Computed values

Compound  Symmetry  Method  Result
rhombohedral Sc₂In₂YN₅  R3̄m  GW (G0W0@r2SCAN)  theoretical electronic band gap 1.51 eV
Hg4Zn4Se5S3  P1  r²SCAN  volume 24.6 Å3/atom